Calculated properties

Within RPBE, the (010) surface of Ac2PtAg in Pmc21 is found to have a RPBE adsorption energy of H of -0.29 eV, a *CO adsorption energy ΔE from RPBE of -0.76 eV and a DFT-RPBE adsorption energy of atomic hydrogen minus that of CO of 0.47 eV.
The (110) surface of Ac2SbTe in P4/mmm was studied in RPBE, where its RPBE adsorption energy of H equals 0.30 eV, its *CO adsorption energy ΔE from RPBE equals -0.41 eV and its DFT-RPBE adsorption energy of atomic hydrogen minus that of CO equals 0.71 eV.
The (103) surface of SmNi2Ge2 in I4/mmm was studied in RPBE, where its RPBE adsorption energy of H equals 0.08 eV, its RPBE adsorption energy of N equals 0.23 eV and its difference in energy of adsorption (H minus N) at the GGA-RPBE level equals -0.14 eV.
Within RPBE, the Ce3Ni2B2N3 (0 0 1) surface in I4/mmm, #139 is found to have a RPBE adsorption energy of H of 0.35 eV.
Within RPBE, the Mg4Cu3As4 (0 0 1) surface in P-42m, #111 is found to have a RPBE adsorption energy of H of 0.39 eV.
Within RPBE, the CuS (1 1 0) surface in F-43m, #216 is found to have a RPBE adsorption energy of H of -0.49 eV.
the FeCoP4 (0 0 1) surface in P21/c, #14 was studied in RPBE, where its RPBE adsorption energy of H equals -0.26 eV.
Within RPBE, the half-Heusler MgCuBi (1 1 0) surface is found to have a RPBE adsorption energy of H of -0.05 eV.